CdZnS2 [P3m1] by HSE06@PBE → calculated E_gap 2.27 eV
MoSSe [Pm], 2D slab, 2L by PBE+D3(BJ) → cleaving energy 0.58 J m-2